Zn3BeS4 (I-42m) | r²SCAN | wavenumber of the most intense infrared band 498 cm-1 | intensity of the strongest IR band 1084 km/mol | sum of IR intensities 2887 km/mol | highest longitudinal-optic (LO) polar mode frequency 551 cm-1
SiO2 (I-43m) | r²SCAN | wavenumber of the most intense infrared band 1093 cm-1 | intensity of the strongest IR band 1841 km/mol | sum of IR intensities 2414 km/mol | highest longitudinal-optic (LO) polar mode frequency 1230 cm-1